crystal	symmetry	theory	volume [Å³ per atom]
tetragonal Ru3GeSi2	P4/mmm	DFT (PBEsol)	12.7
HfZrSn	I4mm	optB88-vdW	22.6
Sr2SnAgN	P4/mmm	r2SCAN+SOC	24.8
tetragonal ordered ZnS0.5Se0.5	P-4m2	PBEsol+U	20.3